Simulation summary

MACE-MPA-0 (machine-learned potential) gives BaCe2Se3 (space group P-3m1) a Voigt–Reuss–Hill shear modulus of 31.10 GPa, a VRH Young's modulus of 78.00 GPa, an elastic stiffness constant C11 of 90.47 GPa, an elastic stiffness constant C12 of 24.28 GPa, an elastic stiffness constant C13 of 40.99 GPa and an elastic stiffness constant C33 of 82.83 GPa.

GGA-PBEsol gives AgGa2AsSe2 (space group I-4m2) a Voigt–Reuss–Hill shear modulus of 24.43 GPa, a VRH Young's modulus of 64.84 GPa, an elastic stiffness constant C11 of 101.5 GPa, an elastic stiffness constant C12 of 30.73 GPa, an elastic stiffness constant C13 of 51.84 GPa and an elastic stiffness constant C33 of 91.82 GPa.

PET-OMAD-S (machine-learned potential) gives CaAu2GaAl (space group I-4m2) a Voigt–Reuss–Hill shear modulus of 18.17 GPa, a VRH Young's modulus of 50.57 GPa, an elastic stiffness constant C11 of 85.28 GPa, an elastic stiffness constant C12 of 62.96 GPa, an elastic stiffness constant C13 of 80.31 GPa and an elastic stiffness constant C33 of 122.3 GPa.

PET-OMat-S (machine-learned potential) gives Hf2Mn3Ga (space group R-3m) a Voigt–Reuss–Hill shear modulus of 68.00 GPa, a VRH Young's modulus of 177.7 GPa, an elastic stiffness constant C11 of 242.8 GPa, an elastic stiffness constant C12 of 120.5 GPa, an elastic stiffness constant C13 of 96.49 GPa and an elastic stiffness constant C33 of 268.7 GPa.

PET-OMAD-S (machine-learned potential) predicts that ordered Ba0.5Ca0.5AuAs0.5P0.5 (space group C2/m) has a Voigt–Reuss–Hill shear modulus of 36.97 GPa, a VRH Young's modulus of 93.45 GPa, a maximum zone-centre vibrational frequency of the computational cell of 277.8 cm-1, a ΔE_mix vs. P-3m1 BaCaAu2As2 and P-3m1 BaCaAu2P2 of 0.769 meV atom⁻¹, a ν_VRH of 0.264 and a longitudinal sound velocity vl (polycrystalline) of 3.782 km/s.

PET-OMat-S (machine-learned potential) predicts that Sr2CoIrIn4 (space group Amm2) has a Voigt–Reuss–Hill shear modulus of 22.78 GPa, a VRH Young's modulus of 58.90 GPa, a maximum zone-centre vibrational frequency of the computational cell of 158.7 cm-1, a ΔE_mix vs. Cmcm SrIrIn2 and Cmcm SrCoIn2 of 7.129 meV atom⁻¹, a ν_VRH of 0.293 and a longitudinal sound velocity vl (polycrystalline) of 3.215 km/s.

GGA-PBEsol gives aluminum niobate (AlNbO4) (space group F-43m) a Voigt–Reuss–Hill shear modulus of 20.53 GPa, a VRH Young's modulus of 57.50 GPa, an elastic stiffness constant C11 of 113.8 GPa, an elastic stiffness constant C12 of 87.61 GPa and an elastic stiffness constant C44 of 27.72 GPa.

PET-OMAD-S (machine-learned potential) gives BaCaZn (space group I4mm) a Voigt–Reuss–Hill shear modulus of 13.26 GPa, a VRH Young's modulus of 32.27 GPa, an elastic stiffness constant C11 of 39.14 GPa, an elastic stiffness constant C12 of 9.43 GPa, an elastic stiffness constant C13 of 11.34 GPa and an elastic stiffness constant C33 of 29.53 GPa.

PET-OMAD-S (machine-learned potential) gives NaCuInGaTe4 (space group I-4) a Voigt–Reuss–Hill shear modulus of 8.00 GPa, a VRH Young's modulus of 22.36 GPa, an elastic stiffness constant C11 of 47.25 GPa, an elastic stiffness constant C12 of 33.00 GPa, an elastic stiffness constant C13 of 31.60 GPa and an elastic stiffness constant C33 of 40.56 GPa.

MACE-MPA-0 (machine-learned potential) gives ordered In0.75Al0.25As0.75Sb0.25 (space group R3m) a Voigt–Reuss–Hill shear modulus of 20.72 GPa, a VRH Young's modulus of 54.64 GPa, an elastic stiffness constant C11 of 82.59 GPa, an elastic stiffness constant C12 of 35.37 GPa, an elastic stiffness constant C13 of 30.78 GPa and an elastic stiffness constant C33 of 92.28 GPa.

PET-MAD-S 1.6 (machine-learned potential) gives Zn3Hg3Se2S4 (space group Cm) a Voigt–Reuss–Hill shear modulus of 20.80 GPa, a VRH Young's modulus of 55.89 GPa, a ν_VRH of 0.343, a longitudinal sound velocity vl (polycrystalline) of 3.716 km/s, a speed of sound (shear waves, polycrystal) of 1.815 km/s and a Debye temperature from elastic constants of 211.2 K.

SevenNet-l3i5 (machine-learned potential) predicts that BaLaSn2O6 (space group Fm-3m) has a Voigt–Reuss–Hill shear modulus of 76.20 GPa, a VRH Young's modulus of 193.4 GPa, an elastic stiffness constant C11 of 272.0 GPa, an elastic stiffness constant C12 of 73.08 GPa, an elastic stiffness constant C44 of 63.71 GPa and a ν_VRH of 0.269.

PET-OMAD-S (machine-learned potential) gives BaMgSi (space group Pnma) a Voigt–Reuss–Hill shear modulus of 23.87 GPa, a VRH Young's modulus of 58.58 GPa, a ν_VRH of 0.227, a longitudinal sound velocity vl (polycrystalline) of 4.148 km/s, a speed of sound (shear waves, polycrystal) of 2.465 km/s and a Debye temperature from elastic constants of 271.8 K.

GGA-PBEsol predicts that AuInSn2 (space group P4/mmm) has a Voigt–Reuss–Hill shear modulus of 10.46 GPa, a VRH Young's modulus of 29.57 GPa, an elastic stiffness constant C11 of 71.87 GPa, an elastic stiffness constant C12 of 52.77 GPa, an elastic stiffness constant C13 of 50.31 GPa and an elastic stiffness constant C33 of 65.41 GPa.

GGA-PBEsol gives HfW2Si6 (space group C222) a Voigt–Reuss–Hill shear modulus of 145.3 GPa, a VRH Young's modulus of 350.6 GPa, a ν_VRH of 0.206, a longitudinal sound velocity vl (polycrystalline) of 6.466 km/s, a speed of sound (shear waves, polycrystal) of 3.932 km/s and a Debye temperature from elastic constants of 536.2 K.

PET-OMAD-S (machine-learned potential) gives MgAs2 (space group I4122) a Voigt–Reuss–Hill shear modulus of 14.56 GPa, a VRH Young's modulus of 38.67 GPa, an elastic stiffness constant C11 of 41.77 GPa, an elastic stiffness constant C12 of 33.40 GPa, an elastic stiffness constant C13 of 30.81 GPa and an elastic stiffness constant C33 of 71.85 GPa.

PET-OMat-S (machine-learned potential) predicts that Ir2RhZn (space group Pmm2) has a Voigt–Reuss–Hill shear modulus of 107.6 GPa, a VRH Young's modulus of 279.8 GPa, a ν_VRH of 0.300, a longitudinal sound velocity vl (polycrystalline) of 4.841 km/s, a speed of sound (shear waves, polycrystal) of 2.586 km/s and a Debye temperature from elastic constants of 354.6 K.

SevenNet-l3i5 (machine-learned potential) gives In5Sn (space group C2/m) a Voigt–Reuss–Hill shear modulus of 1.92 GPa, a VRH Young's modulus of 5.65 GPa, a ν_VRH of 0.474, a longitudinal sound velocity vl (polycrystalline) of 2.377 km/s, a speed of sound (shear waves, polycrystal) of 0.526 km/s and a Debye temperature from elastic constants of 59.15 K.

PET-OMat-S (machine-learned potential) gives TaWTi2C4 (space group P3m1) (remark: doubtful: the cell is unstable against strain in DFT) a Voigt–Reuss–Hill shear modulus of 77.30 GPa, a VRH Young's modulus of 211.0 GPa, an elastic stiffness constant C11 of 464.3 GPa, an elastic stiffness constant C12 of 139.6 GPa, an elastic stiffness constant C13 of 124.0 GPa and an elastic stiffness constant C33 of 665.7 GPa.

PET-MAD-S 1.6 (machine-learned potential) gives Ca2LaAlN (space group P4/mmm) a Voigt–Reuss–Hill shear modulus of 39.61 GPa, a VRH Young's modulus of 96.80 GPa, an elastic stiffness constant C11 of 94.58 GPa, an elastic stiffness constant C12 of 29.16 GPa, an elastic stiffness constant C13 of 39.20 GPa and an elastic stiffness constant C33 of 125.5 GPa.

EAM (force field) gives CoNiPd (space group Imm2) a Voigt–Reuss–Hill shear modulus of 52.80 GPa, a VRH Young's modulus of 143.0 GPa, a ν_VRH of 0.354, a longitudinal sound velocity vl (polycrystalline) of 4.852 km/s, a speed of sound (shear waves, polycrystal) of 2.307 km/s and a Debye temperature from elastic constants of 332.9 K.

PET-OMAD-S (machine-learned potential) gives Hf3TiCN3 (space group Pmmm) a Voigt–Reuss–Hill shear modulus of 163.2 GPa, a VRH Young's modulus of 401.5 GPa, a ν_VRH of 0.230, a longitudinal sound velocity vl (polycrystalline) of 6.255 km/s, a speed of sound (shear waves, polycrystal) of 3.706 km/s and a Debye temperature from elastic constants of 547.3 K.

PET-OMat-S (machine-learned potential) gives ordered In0.25Ga0.5Al0.25Sb (space group Amm2) a Voigt–Reuss–Hill shear modulus of 24.21 GPa, a VRH Young's modulus of 61.15 GPa, a ν_VRH of 0.263, a hardness (Vickers, empirical estimate) of 3.656 GPa, a longitudinal sound velocity vl (polycrystalline) of 3.867 km/s and a speed of sound (shear waves, polycrystal) of 2.193 km/s.

PET-OMAD-S (machine-learned potential) gives AuPd (space group P-6m2) a Voigt–Reuss–Hill shear modulus of 44.21 GPa, a VRH Young's modulus of 123.0 GPa, an elastic stiffness constant C11 of 242.7 GPa, an elastic stiffness constant C12 of 168.8 GPa, an elastic stiffness constant C13 of 146.4 GPa and an elastic stiffness constant C33 of 286.6 GPa.

PET-MAD-S 1.6 (machine-learned potential) gives AgLaPtAu (space group R3m) a Voigt–Reuss–Hill shear modulus of 23.28 GPa, a VRH Young's modulus of 63.76 GPa, an elastic stiffness constant C11 of 129.9 GPa, an elastic stiffness constant C12 of 79.68 GPa, an elastic stiffness constant C13 of 57.24 GPa and an elastic stiffness constant C33 of 99.91 GPa.

PET-OMAD-S (machine-learned potential) predicts that Mg3Hf5ZrIn3 (space group P-1) has a Voigt–Reuss–Hill shear modulus of 36.61 GPa, a VRH Young's modulus of 95.64 GPa, a maximum zone-centre vibrational frequency of the computational cell of 265.3 cm-1, a ΔE_mix vs. P4/mmm MgZr2In and P4/mmm MgHf2In of -0.787 meV atom⁻¹, a ν_VRH of 0.306 and a longitudinal sound velocity vl (polycrystalline) of 3.746 km/s.

MACE-MPA-0 (machine-learned potential) gives CaH4O2BrCl (space group Cm) (remark: doubtful) a Voigt–Reuss–Hill shear modulus of 5.27 GPa, a VRH Young's modulus of 14.61 GPa, a ν_VRH of 0.385, a longitudinal sound velocity vl (polycrystalline) of 3.857 km/s, a speed of sound (shear waves, polycrystal) of 1.667 km/s and a Debye temperature from elastic constants of 211.6 K.

SevenNet-0+D3(BJ) (machine-learned potential) predicts that GeInSbSe (space group P3m1) has a Voigt–Reuss–Hill shear modulus of 8.77 GPa, a VRH Young's modulus of 24.10 GPa, an elastic stiffness constant C11 of 55.13 GPa, an elastic stiffness constant C12 of 27.98 GPa, an elastic stiffness constant C13 of 19.46 GPa and an elastic stiffness constant C33 of 46.68 GPa.

rVV10 predicts that PoTeSe4 (space group P2/m) has a Voigt–Reuss–Hill shear modulus of 15.23 GPa, a VRH Young's modulus of 39.62 GPa, a maximum zone-centre vibrational frequency of the computational cell of 195.1 cm-1, a ΔE_mix vs. R-3m TeSe2 and R-3m PoSe2 of 1.561 meV atom⁻¹ and a ν_VRH of 0.301.

MACE-MPA-0 (machine-learned potential) predicts that PbLa2SnO6 (space group R3) has a Voigt–Reuss–Hill shear modulus of 32.68 GPa, a VRH Young's modulus of 88.46 GPa, an elastic stiffness constant C11 of 173.9 GPa, an elastic stiffness constant C12 of 107.3 GPa, an elastic stiffness constant C13 of 76.98 GPa and an elastic stiffness constant C33 of 99.47 GPa.

SevenNet-0 (machine-learned potential) gives ordered GaP0.4As0.6 (space group C2) a Voigt–Reuss–Hill shear modulus of 29.87 GPa, a VRH Young's modulus of 78.00 GPa, a ν_VRH of 0.306, a hardness (Vickers, empirical estimate) of 4.510 GPa, a longitudinal sound velocity vl (polycrystalline) of 4.770 km/s and a speed of sound (shear waves, polycrystal) of 2.523 km/s.

MACE-MPA-0 (machine-learned potential) gives In2GaPSb2 (space group P3m1) a Voigt–Reuss–Hill shear modulus of 21.55 GPa, a VRH Young's modulus of 56.44 GPa, an elastic stiffness constant C11 of 83.89 GPa, an elastic stiffness constant C12 of 34.37 GPa, an elastic stiffness constant C13 of 28.86 GPa and an elastic stiffness constant C33 of 93.13 GPa.